* ScAlTeS2 (P-3m1): HSE06+D3 net spin moment 0.0 Bohr magnetons per atom
* Sm3Er2Pt2Pb (I-42m): DFT-r2SCAN (remark: 4f moments left out) net spin moment 0.0 Bohr magnetons per atom
* Mn2Au2OS3 (P-6m2): DFT-r2SCAN (remark: the magnetic order is undecided) net spin moment 0.0 Bohr magnetons per atom
* LiTaTeO6 (P-31c): DFT-r2SCAN net spin moment 0.0 Bohr magnetons per atom
* TiB3O6 (P6_3/m): DFT-r2SCAN net spin moment 0.0 Bohr magnetons per atom
* Ho3ScBe4Si4 (P-3m1): DFT-r2SCAN (remark: 4f moments left out) net spin moment 0.0 Bohr magnetons per atom
* Co6Ni5Te2 (P4mm): DFT-r2SCAN (remark: the magnetic order is undecided) net spin moment 1.0 Bohr magnetons per atom
* Mg2GeSeBrCl3 (P-3m1): DFT-r2SCAN net spin moment 0.0 Bohr magnetons per atom
* In2Si5N8 (Pmn2_1): DFT-r2SCAN net spin moment 0.0 Bohr magnetons per atom
* Dy3ScS6 (Ia-3): DFT-r2SCAN (remark: 4f moments left out) net spin moment 0.0 Bohr magnetons per atom
* PrMo6Se8 (R-3): DFT-r2SCAN (remark: 4f moments left out) net spin moment 0.0 Bohr magnetons per atom
* Na2Tl5Ag3Mg2Hg2S14 (C222): DFT-r2SCAN net spin moment 0.0 Bohr magnetons per atom
* CrW2O9 (P-1): r²SCAN+rVV10 net spin moment 0.0 Bohr magnetons per atom
* Cu2SiS3 (Imm2): DFT-HSE06 net spin moment 0.0 Bohr magnetons per atom
* ErScNi (Pm): DFT-r2SCAN (remark: 4f moments left out) net spin moment 0.0 Bohr magnetons per atom
* RuSi (Pnma): DFT-PBEsol net spin moment 0.0 Bohr magnetons per atom